DFT results

Crystal	Symmetry	System	Functional	Remark	Resistivity at 300 K [μΩ cm]
tetragonal TaCuAg	P4/nmm	-	PBEsol	-	16.4
tetragonal Mg2Sc2Cu3Zn	P-4m2	-	r2SCAN	-	18.0
tetragonal SrAuSn	P4/nmm	cell parameters taken from SrRhSn	r2SCAN	-	87.2
hexagonal CaPdTe	P-6m2	cell parameters taken from SrPdTe	PBEsol	-	107.3
tetragonal Mg4AuAl	I422	-	r2SCAN	-	10.1
trigonal TaV3Ge2C2	P3m1	-	r2SCAN	-	35.1
rhombohedral SrAl	R-3m	-	r2SCAN	doubtful	29.5
hexagonal Hf4C2SbP	P-6m2	-	PBEsol	-	55.2